{"formula": "SnCuBaGe₂", "sg": "I4mm", "xc": "r2SCAN", "electronic DOS in a window of about ±0.2 eV centered on the Fermi energy [states/eV per atom]": 0.257, "isotropically averaged Drude plasma energy [eV]": 5.192, "ħω_p,ab [eV]": 6.114, "ω_p ∥ c [eV]": 2.471, "direction-averaged ρλ [10⁻¹⁶ Ω m²]": 18.15, "in-plane ρ_0 × λ (⊥ c) [10⁻¹⁶ Ω m²]": 13.33}
{"formula": "VHf₂CN₂", "sg": "Imm2", "case": "fixed Hf₂TiCN₂ cell", "xc": "rMS-RPBEl", "electronic DOS in a window of about ±0.2 eV centered on the Fermi energy [states/eV per atom]": 0.484}
{"formula": "WTa₂Ti", "sg": "P4/mmm", "case": "fixed TiTa₂Cr cell", "xc": "PBEsol", "electronic DOS in a window of about ±0.2 eV centered on the Fermi energy [states/eV per atom]": 1.296, "avg. Fermi velocity v_F [10⁵ m/s]": 4.322}
{"formula": "Si₃Te₄", "sg": "R-3m", "xc": "r2SCAN", "remark": "doubtful", "electronic DOS in a window of about ±0.2 eV centered on the Fermi energy [states/eV per atom]": 0.390}
{"formula": "InPdTi₄C₂", "sg": "P-6m2", "xc": "HSE03", "electronic DOS in a window of about ±0.2 eV centered on the Fermi energy [states/eV per atom]": 0.571}
{"formula": "Pd₂PtTi", "sg": "Cmcm", "xc": "AM05", "electronic DOS in a window of about ±0.2 eV centered on the Fermi energy [states/eV per atom]": 0.350}
{"formula": "Mo2RhAg", "sg": "Pmmm", "xc": "HSE06", "electronic DOS in a window of about ±0.2 eV centered on the Fermi energy [states/eV per atom]": 0.637, "avg. Fermi velocity v_F [10⁵ m/s]": 4.664}
{"formula": "PdVSi₂", "sg": "P4/mmm", "xc": "HSEsol", "electronic DOS in a window of about ±0.2 eV centered on the Fermi energy [states/eV per atom]": 0.493, "avg. Fermi velocity v_F [10⁵ m/s]": 5.088}
{"formula": "Si5C2Ge3", "sg": "R3m", "case": "at 2 GPa", "xc": "optPBE-vdW", "electronic DOS in a window of about ±0.2 eV centered on the Fermi energy [states/eV per atom]": 0.132}
{"formula": "Au₃CaSi", "sg": "I4mm", "xc": "r²SCAN+SOC", "electronic DOS in a window of about ±0.2 eV centered on the Fermi energy [states/eV per atom]": 0.346}
{"formula": "Ti₃S₂Se₄", "sg": "P3m1", "xc": "r2SCAN", "electronic DOS in a window of about ±0.2 eV centered on the Fermi energy [states/eV per atom]": 0.199}
{"formula": "La₂Ge₂Se", "sg": "R-3m", "case": "at 2 GPa", "xc": "r2SCAN", "electronic DOS in a window of about ±0.2 eV centered on the Fermi energy [states/eV per atom]": 0.340}
{"formula": "Al₃V₂Nb", "sg": "C2/m", "xc": "LDA", "electronic DOS in a window of about ±0.2 eV centered on the Fermi energy [states/eV per atom]": 0.581}
{"formula": "BaZrPt", "sg": "P4/nmm", "xc": "r²SCAN+SOC", "electronic DOS in a window of about ±0.2 eV centered on the Fermi energy [states/eV per atom]": 0.948}
{"formula": "TaNb2MoCo2", "sg": "Fmm2", "xc": "PBEsol", "electronic DOS in a window of about ±0.2 eV centered on the Fermi energy [states/eV per atom]": 0.944, "Hill shear modulus [GPa]": 84.87, "VRH-averaged elastic modulus E [GPa]": 227.6, "isotropically averaged Drude plasma energy [eV]": 3.125, "direction-averaged ρλ [10⁻¹⁶ Ω m²]": 13.78, "Poisson's ratio from the Hill-averaged bulk and shear moduli": 0.341}
{"formula": "ordered Hf₀.₇₅Ti₀.₂₅C", "sg": "Cmmm", "xc": "r²SCAN+rVV10", "electronic DOS in a window of about ±0.2 eV centered on the Fermi energy [states/eV per atom]": 0.123}